Simulation summary

Q: What does DFT-r2SCAN give for an In atom (bonded to 5 O and 1 H; to 5 O without the defect; 1.96 Å from the defect) at interstitial H (charge -1; as H on metal; nearest metals In at 2.0 Å, In at 2.0 Å, Zn at 2.8 Å, In at 2.9 Å and In at 3.8 Å) in amorphous In-Zn oxide (In:Zn = 1:1) (remark: not checked against measurements; a learned potential made the glass; usually not the lowest form at this charge; without the cell's charged background, about 0.2 eV higher per unit of positive charge; with the core hole its sign may differ)?
A: The initial-state indium 1s core-electron binding energy minus its mean value in the film without defects is 0.23 eV and the In 1s BE shift (initial state only, same atom, defective minus pristine) is -0.24 eV.

Q: What does DFT-r2SCAN give for an In atom (bonded to 5 O; 3.95 Å from the defect) at an O vacancy holding one H (charge -1; as H on metal; the missing O was bonded to 2 In and 1 Ga; nearest metals In at 1.8 Å, Ga at 2.1 Å, In at 2.4 Å, In at 3.5 Å and Ga at 3.5 Å) in a-InGaZnO4 (cooling rate 270 K/ps) (remark: not checked against measurements; a learned potential made the glass; it may ionize in a larger cell; metals trap two of the electrons, and in HSE06 such forms are almost never as stable as charge +1; without the cell's charged background, about 0.2 eV higher per unit of positive charge; with the core hole its sign may differ)?
A: The initial-state indium 1s core-electron binding energy minus its mean value in the film without defects is -0.02 eV and the In 1s BE shift (initial state only, same atom, defective minus pristine) is 0.07 eV.